crystal & space group & system & theory & remark & substitution energy [eV] \\
\hline
BaSe2S & #113 & Rb_Ba, substitution level 1/8 & PBEsol+D3 & doubtful: it includes the strain energy of another functional's geometry & 2.6 \\
Al2Mo3NbC2 & #156 & Si_Al (next to 6 Al, 3 Mo and 3 Nb), substitution level 1/8 & DFT-r2SCAN & - & 0.4 \\
Al2CuAg & #156 & In_Al (next to 3 Ag and 9 Al), substitution level 1/18 & DFT-r2SCAN & - & 0.7 \\
AgSc3Mg4 & #123 & Cd_Sc (14-fold site), substitution level 1/12 & DFT-r2SCAN & - & -0.1 \\
Y3SnC & R-3m & S substituting for C, 1 in 7 & DFT-HSE06 & - & -1.5 \\
stannite Cu2ZnGeSe4 & I-42m & P substituting for Se, 1 in 16 & DFT-HSE06 & doubtful: the k-mesh, or the interpolation on it, may be too coarse & 1.3 \\
Ga2In4P3As3 & #6 & Si_Ga (next to 1 As and 3 P), substitution level 1/4 & DFT-PBEsol & - & 1.1 \\
PtSrH4 & #71 & Ag_Pt, substitution level 1/6 & DFT-HSE06 & doubtful: it includes the strain energy of another functional's geometry & 4.0 \\
MgCdZn2O4 & I-4 & As substituting for O, 1 in 16 & DFT (LDA) & doubtful: it includes the strain energy of another functional's geometry & 5.8 \\
CoTiGe & #62 & Al_Ge, substitution level 1/8 & r2SCAN+SOC & doubtful: it includes the strain energy of another functional's geometry & 0.7 \\
OsSi2 & #64 & Mn_Os (site 2 of 2), substitution level 1/8 & DFT-PBEsol & - & 0.5 \\
MnCs3O3 & #1 & Ba_Cs (5-fold site), substitution level 1/12 & optPBE-vdW & doubtful: it includes the strain energy of another functional's geometry & -0.7 \\
AlGaPSb & #6 & Se_Sb (site 2 of 2), substitution level 1/8 & r2SCAN+rVV10 & - & -0.1 \\
NaK2SbCl6 & #146 & Sr_K (site 2 of 2), substitution level 1/8 & OFR2 & doubtful: it includes the strain energy of another functional's geometry & -0.1 \\
Zn2HgCd3S6 & #156 & Te_S (site 5 of 6), substitution level 1/18 & SevenNet-l3i5 (machine-learned potential) & - & 0.4 \\
ScYN2 & #10 & O_N (site 2 of 4), substitution level 1/12 & N12 & doubtful: it includes the strain energy of another functional's geometry & -3.6 \\
NiSi & #59 & Bi_Si, substitution level 1/16 & DFT-r2SCAN & - & 3.7 \\
Al3ZnAg4La2 & #21 & Si_Al (4-fold site), substitution level 1/9 & DFT-r2SCAN & - & 0.0 \\
ordered ScP0.5As0.5 & #123 & Sn_As, substitution level 1/8 & DFT-PBEsol & - & 2.5 \\
Co2FeMn & #123 & Ru_Fe, substitution level 1/8 & r2SCAN+rVV10 & doubtful: it includes the strain energy of another functional's geometry & 0.6 \\
hP12-WB2 & P63/mmc & F substituting for B (site 3 of 3), 1 in 32 & PET-MAD-S 1.6 (machine-learned potential) & - & 1.7 \\
Y2CI2 & #166 & Si_C, substitution level 1/7 & PET-MAD-S 1.6+D3(BJ) (machine-learned potential) & - & -0.1 \\
TaLaBa2O6 & #148 & Sn_La, substitution level 1/4 & r2SCAN+D3(BJ)-ATM & doubtful: it includes the strain energy of another functional's geometry & 6.2 \\
HgCd5Te6 & #1 & Bi_Cd (site 4 of 5), substitution level 1/10 & DFT-HSE06 & doubtful: this method may have relaxed the cell to another structure than the given one & 2.4 \\
Pd2F5 & #2 & Cl_F (site 2 of 3), substitution level 1/20 & DFT-PBEsol & - & 1.1 \\
tetragonal MoSrO4 & - & Sc_Sr, substitution level 1/4 & N12 & - & 1.6 \\
Al3Sr3Ge2SbO14 & #150 & Ag_Sr, substitution level 1/6 & DFT-r2SCAN & - & 8.4 \\
SC16 GaAs & - & Pt_Ga, substitution level 1/32 & MACE-MPA-0 (machine-learned potential) & - & 0.6 \\
Al4Pt3IrCa2 & #21 & Si_Al (site 1 of 3), substitution level 1/12 & SOGGA11 & doubtful: it includes the strain energy of another functional's geometry & 0.5 \\
PtAg3 & P-6m2 & Pd substituting for Pt, 1 in 9 & DFT-r2SCAN & - & 0.0 \\
ZnFeY2C & #123 & Ni_Fe, substitution level 1/6 & GAM & doubtful: it includes the strain energy of another functional's geometry & -0.7 \\
GaIr2Y5 & #69 & Zn_Ga, substitution level 1/4 & DFT-HSE06 & - & 0.6 \\